{"compound": "tetragonal WOBr4", "space_group": "I4", "system": "-0.75% (001) biaxial strain", "method": "LDA", "remark": "doubtful", "conduction-band effective mass [m_e]": 0.57}